Computed values

* AlIn3P3As on AlGa3As2Sb2 at −0.5% strain, anion first: PBEsol absolute value of the barrier strain 0.620 %
* layer of AlSb on +1.45%-strained GaSb, starting with the cation plane: PBEsol absolute value of the barrier strain 0.692 %
* Al2Ga2P3As on Si at +1.25% strain, cation first: PBEsol absolute value of the barrier strain 0.0990 %
* InP on +0.25%-strained GaInAs2 (cation first, with Si–Si pairs): PBEsol absolute value of the barrier strain 0.173 %
* layer of MgCdTe2 on +0%-strained InAs, starting with the cation plane: PBEsol absolute value of the barrier strain 5.84 %
* layer of MgCd3SSe3 on +0%-strained GaIn3As4, starting with the cation plane: PBEsol absolute value of the barrier strain 0.0115 %
* layer of Al4AsSb3 on +0%-strained GaSb, starting with the cation plane: PBEsol absolute value of the barrier strain 1.24 %
* CdS on InAs at +0.8% strain, cation first: PBEsol absolute value of the barrier strain 5.35 %
* In4PAs3/InAs heterostructure with an anion-first interface and −1% strain in InAs: PBEsol absolute value of the barrier strain 0.143 %
* AlIn3P4/AlGa3As2Sb2 heterostructure with an anion-first interface and −0.5% strain in AlGa3As2Sb2: PBEsol absolute value of the barrier strain 1.53 %
* anion-first AlGa3P4 on +1.2% strained Si: PBEsol absolute value of the barrier strain 0.977 %
* layer of GaInP2 on +0.9%-strained In2PAs, starting with the cation plane: PBEsol absolute value of the barrier strain 6.69 %
* AlSb/Ge5Sn3 heterostructure with an anion-first interface and −1.2% strain in Ge5Sn3: PBEsol absolute value of the barrier strain 3.75 %
* layer of Mg2ZnCdSe4 on +0%-strained GaInAs2, starting with the cation plane: PBEsol absolute value of the barrier strain 0.403 %
* layer of AlGa3As2Sb2 on +0.5%-strained Ga3InAs4, starting with the cation plane: PBEsol absolute value of the barrier strain 1.66 %
* Mg2Cd2Se3Te on In2PAs at −0.3% strain, cation first, with As–Be pairs: PBEsol absolute value of the barrier strain 2.59 %
* layer of GaP on −1%-strained GaAs, starting with the cation plane: PBEsol absolute value of the barrier strain 3.04 %
* In2PAs on Al3GaSb4 at −1% strain, cation first: PBEsol absolute value of the barrier strain 1.71 %
* layer of In4PAs3 on +0.5%-strained AlGa3As4, starting with the cation plane: PBEsol absolute value of the barrier strain 5.68 %
* Ge7Sn on Ge at −0.5% strain: PBEsol absolute value of the barrier strain 2.36 %
* layer of AlIn3PAs3 on +0.95%-strained AlGaAsSb, starting with the cation plane: PBEsol absolute value of the barrier strain 0.427 %
* AlP on Si at +1% strain, anion first: PBEsol absolute value of the barrier strain 0.335 %
* layer of Al2AsSb on −1.2%-strained Ge3Sn, starting with the cation plane: PBEsol absolute value of the barrier strain 1.62 %
* layer of AlAs on +0.5%-strained Ga2PAs, starting with the cation plane: PBEsol absolute value of the barrier strain 1.73 %